We ran MGGAC on a (010) film of Hf3Pd2NiGaAl2 (about 12 Å thick ({10-10} on the underlying hexagonal axes)) and found that its calculated bandgap is 0.00 eV.
We ran HSE06 hybrid DFT on the CoTiGe2 (1 0 0) surface (space group #129) (film thickness 5.5 Å) and found that its near-Fermi-level density of states (DOS, window half-width ≈ 0.2 eV) is 0.542 states/eV per atom.
We ran HSE06 hybrid DFT on the Al2Ru (0 1 0) surface (space group #70) (film thickness 6.0 Å) (remark: doubtful) and found that its E_vac − E_F is 4.81 eV.
When neutral Hf_Au in Al3Au2IrHf3 (space group #157) (pure-element reservoirs, 27-atom supercell) is calculated with MACE-MPA-0 (machine-learned potential), the formation enthalpy is 2.97 eV.